Computed values

decomposition of adsorbed CNH₂ to adsorbed NH₂ and adsorbed atomic carbon on the Ru(101̄1) surface; RPBE//rev-vdW-DF2; activation energy from the adsorbed reactant 1.11 eV
the reaction (CH3)3CN* → CH3C(CH2)(CH3)N* + H* on Mo(321); RPBE//rev-vdW-DF2; activation energy from the adsorbed reactant 1.24 eV